Simulation summary

## orthorhombic Ta2NbWAl12 (Pmmm), Ge_Al defect (site 1 of 6), 1 out of 24
DFT (LDA) results
near-Fermi-level density of states (DOS, window half-width ≈ 0.4 eV): 0.242 states/eV per atom

## cubic ZrOS (P213), (001) slab, film 8.5 angstroms in thickness
RPBE results
E_vac − E_CBM: 2.81 eV

## SnHgSeTe (Pm), As substituting for Se (next to 1 Hg and 5 Sn), under -1.6% of biaxial strain in the (100) plane ({100} on the underlying tetragonal axes), 12.5% As
DFT (LDA) results
remark: doubtful: it relaxed to a cell whose proportions differ from the given one's by over 8%
near-Fermi-level density of states (DOS, window half-width ≈ 0.4 eV): 0.372 states/eV per atom

## hexagonal ZnIn2S4 (P63mc), Ga_Zn defect, 1 out of 6
r²SCAN+rVV10 results
remark: doubtful: it includes the strain energy of another functional's geometry
substitution energy E_sub: 0.19 eV

## rhombohedral HfTi3N4 (R-3m), W_Hf defect, 1 out of 4
DFT-PBEsol results
a-axis lattice constant: 3.020 angstrom
c-axis lattice parameter: 29.60 angstrom
average bond length at the dopant site (6 nearest neighbors): 2.195 angstrom
lattice volume change on a per-atom basis: -1.005 %

## NiBr2 (R-3m), sheet, 3 layers
PBE+D3(BJ) results
E_vac − E_CBM: 5.26 eV

## cubic Mg3Ni20B6 (Fm-3m), Pt_Ni defect (14-fold site), 1 out of 20
DFT-PBEsol results
substitution energy E_sub: -0.16 eV

## quaternary Heusler VFeCoAl (F-43m), (110) surface, 8.0 Å film
DFT-PBEsol results
mean nearest-neighbor separation: 2.358 angstrom
separation of the film's two opposite outermost atomic planes: 6.437 angstrom
smallest interatomic separation: 2.286 angstrom